Computed values

Mo/N-terminated β-Mo2N(001) with adsorbed Mo(NH)Cl4 was studied in rev-vdW-DF2 (remark: some starts fell apart, so it may be short-lived), where its shortest Mo_ads–Mo_surf distance equals 2.87 angstrom, its shortest interfacial Cl–Mo bond, adsorbate Cl to surface Mo equals 2.42 angstrom, its shortest interfacial N–Mo bond, adsorbate N to surface Mo equals 2.01 angstrom, its r_max(Mo–Cl), adsorbate-internal bonds equals 2.56 angstrom, its Mo–N bond distance in the adsorbate equals 1.87 angstrom and its N–H bond distance in the adsorbate equals 1.03 angstrom.
the MoH2/Mo(111) adsorption system was studied in rev-vdW-DF2, where its shortest Mo_ads–Mo_surf distance equals 2.42 angstrom, its shortest interfacial H–Mo bond, adsorbate H to surface Mo equals 1.91 angstrom and its r_max(Mo–H), adsorbate-internal bonds equals 1.98 angstrom.